Computed values

the reaction CH3CHC* → CH2CHC* + H* on Rh(100) by optB88-vdW//rev-vdW-DF2 (remark: not checked against measurements) => reaction energy (each species adsorbed separately) 0.00 eV
the reaction N2H4* + Cl* → NH2NH* + HCl* on Mo(321) precovered with 7.2 Cl per nm², 1.11 nm² cell by optB88-vdW//rev-vdW-DF2 (remark: not checked against measurements) => reaction energy (each species adsorbed separately) 1.48 eV
amorphous As2Se3, reaction As-As + HF → As-F + H-As of one molecule with one As-As bond, at one 2.57 Å bond picked for a low product, with the attacked As bonded to 2 Se and 1 As, and the leaving As to 2 Se and 1 As at angles of 97° and 98° to the bond by r2SCAN+rVV10 (remark: this method missed its lab check on reaction energies; a learned potential made the glass) => reaction energy (from the free gas and the empty glass, negative if favourable) -0.07 eV
the reaction Al(acac)* → Al* + acac* on Al/Ru-terminated RuAl(110), acac: acetylacetonate by rev-vdW-DF2 (remark: this method puts whole depositions too far uphill) => reaction energy (each species adsorbed separately) 0.43 eV
the reaction RuO(EtCp)* → RuO* + (EtCp)* on Ru(10-11) by rev-vdW-DF2 (remark: this method puts whole depositions too far uphill) => reaction energy (each species adsorbed separately) -0.37 eV
the reaction CCH2CCHCHCC* → CCHCHCC* + CH2C* on Ir(100) by optB88-vdW//rev-vdW-DF2 (remark: not checked against measurements) => reaction energy (each species adsorbed separately) 0.33 eV
the reaction Hf(CH3O)(MeCp)2(CH3)(NH)* + H* → Hf(CH3O)(MeCp)2(NH)* + CH4* on Hf/N-terminated HfN(100) by rev-vdW-DF2 (remark: this method puts whole depositions too far uphill) => reaction energy (each species adsorbed separately) -0.80 eV
reaction Al(N(CH3)2)(dmap)* → Al(N(CH3)2)* + dmap* on Al/Cu-terminated θ-CuAl2(101), dmap: 1-dimethylamino-2-propoxide by rev-vdW-DF2 (remark: this method puts whole depositions too far uphill) => reaction energy (each species adsorbed separately) 0.41 eV
the reaction CH3C(CH2)O* + O* → CH3C(CH)O* + OH* on W(110) by optB88-vdW//rev-vdW-DF2 (remark: not checked against measurements) => reaction energy (each species adsorbed separately) 0.78 eV
clean In2O3(111) slab with the bixbyite structure, ligand transfer O* + BBr3 → O-BBr2* + Br*, which hands Br to a top In atom (originally bonded to 5 O), 1.78 nm² cell by r2SCAN+rVV10 (remark: not checked against measurements; includes a rearrangement of the surface; the ligand ends on another atom) => reaction energy (from the separated reactants to the product) -1.89 eV
dissociation of adsorbed HN(CH3)2 into N(CH3)2* and H* on Al-terminated NiAl(100) by RPBE//rev-vdW-DF2 (remark: not checked against measurements) => reaction energy (each species adsorbed separately) -0.45 eV
*Ta(CH3O)4(NH) → *Ta(CH3OH)(CH3O)3N on ε-TaN(10-11) (N-terminated) by RPBE//rev-vdW-DF2 (remark: this method puts whole depositions too far uphill) => reaction energy (each species adsorbed separately) 0.15 eV